DFT results

V3Fe [#223] (-0.75% isotropic strain within the (001) plane) was studied in AM05, where its density of electronic states g(E) within roughly 0.2 eV on either side of the Fermi level equals 0.786 states/eV per atom, its strain energy equals 2.251 meV per atom and its mean in-plane stress (negative in compression) equals -3.840 GPa.
PtAg5 [#65] was studied in PBEsol, where its Debye temperature derived from elastic moduli equals 246.5 K.
Mo2WB6 [#166] was studied in rMS-RPBEl, where its cell volume per atom equals 8.8 Å3/atom.
Within HSE06, Na4BaBi2 [#166] is found to have a cell volume per atom of 33.2 Å3/atom.
rock-salt ZrC [#225] was studied in PBEsol, where its density of electronic states g(E) within roughly 0.2 eV on either side of the Fermi level equals 0.152 states/eV per atom and its average Fermi velocity equals 5.635 10⁵ m/s.
Within BEEF-vdW, MgAuZn2 [I4/mmm] is found to have a frequency of the lowest Γ-point optical mode (negative values denote imaginary frequencies) of 88.07 1/cm.
Within r2SCAN, Rh3Ni [#187] (remark: not the ground state; doubtful) is found to have a theoretical VBM–CBM gap of 0.00 eV.
CdZnSi2Sb2P2 [#5] was studied in AM05, where its theoretical VBM–CBM gap equals 0.37 eV.
Within PBEsol, KCuCl2 [#122] (-1.5% isotropic strain within the (001) plane) is found to have a static dielectric constant κ of 8.9.
Within HSE06, Cd4HgTe5 [#160] is found to have a cell volume per atom of 35.3 Å3/atom.
V5Pd [#65] (uniaxially strained by -2.25% along [001]) was studied in HSE06, where its cell volume per atom equals 13.1 Å3/atom.
Within SOGGA, SrBiF5 [#15] is found to have a cell volume per atom of 14.3 Å3/atom.